DFT results

antipolar orthorhombic (Pbca) ZrO2 with Ca on 3.12% of the cation sites, compensating vacancies on 1.56% of the O sites and uncompensated vacancies on 3.12% of the O sites, stress-free, one quasi-random Zr31CaO61 cell by DFT (PBEsol) (remark: not checked against measurements) -> total energy relative to the ferroelectric orthorhombic phase (Pca21) -9.5 meV per formula unit